Formula	Symmetry	System	Method	Remark	Result	experimental value
Rb4HCl3(110) surface	P4/mmm, tetragonal	6.5-Å-thick slab	GGA-PBEsol	-	EA 0.93 eV	-
ordered Hf0.5Zr0.5C	P4/mmm, tetragonal	neutral C monovacancy (V(C)) (next to 4 Hf and 2 Zr), 32 atoms per supercell	GGA-PBE	-	density of electronic states g(E) within roughly 0.4 eV on either side of the Fermi level 0.206 states/eV per atom	-
ordered Zr0.5Ti0.5N(110) surface	P4/mmm, tetragonal	11.0-Å-thick slab	GGA-PBE	-	density of electronic states g(E) within roughly 0.2 eV on either side of the Fermi level 0.409 states/eV per atom	-
CuBiOTe(100) surface	P4/nmm, tetragonal	8.0-Å-thick slab	r²SCAN	doubtful: it includes the strain energy of another functional's geometry	surface energy per unit area 0.38 J/m2	-
Ag2CuSn	P2_1/m, monoclinic	-	PBEsol+D3(BJ)	doubtful: it includes the strain energy of another functional's geometry	ΔHf 0.02 eV/atom	-
ordered BiSbSe0.5Te2.5	-	neutral Te monovacancy (V(Te)) (site 3 of 5) in a sheet, 20 atoms per supercell	HSE	doubtful	total spin moment per cell 0.000 μB	-
FeCoP	P-62m, hexagonal	-	GGA-PBEsol	-	maximum spin magnetic moment on a single atom 1.796 μB	-
VS2	P-3m1	sheet, 1 layer	PBE+D3(BJ)	-	vacuum work function 5.45 eV	-
Si4GeC3	P-43m, cubic	N substitutional on Ge (N(Ge)), site fraction 1/4	r²SCAN	doubtful: it includes the strain energy of another functional's geometry	ΔE_sub -4.82 eV	-
HfNbN2(11-20) surface	P-3m1, trigonal	4.5-Å-thick slab	DFT-LDA	-	vacuum work function 4.13 eV	-
ordered LiTa0.5Nb0.5O3(010) surface	Amm2, orthorhombic	6.6-Å-thick slab	GGA-PBEsol	-	surface energy per unit area 0.15 J/m2	-
SiO2 (silica)	C2, monoclinic	N substitutional on O (N(O)) (site 3 of 8), x_N = 12.5%	GGA-PBE	-	total spin moment per cell 1 μB	-
BN (boron nitride)	P-6m2, hexagonal	-	rev-vdW-DF2	doubtful	lattice parameter c 6.474 Å	a = 2.504, c = 6.674 Å (α-BN, graphite type)
TaMoS4	Pmmn	Se substituting for S (next to 1 Mo and 2 Ta), 1 in 16	PET-OMAD-S (machine-learned potential)	doubtful: it includes the strain energy of another functional's geometry	ΔE_sub 0.48 eV	-
Sn3PbSi4C5Ge3	Pm, monoclinic	-	DFT-LDA	doubtful: it includes the strain energy of another functional's geometry	alloy formation enthalpy from the Pm parent compounds Sn4Si4C5Ge3 and Pb4Si4C5Ge3 -15.59 meV/atom	-
Zn3S2Se	P3m1, trigonal	neutral native Zn interstitial (Zn(i)), 36-atom host supercell, chemical potentials taken from the elemental phases	PET-MAD-S 1.6 (machine-learned potential)	-	formation energy 2.83 eV	-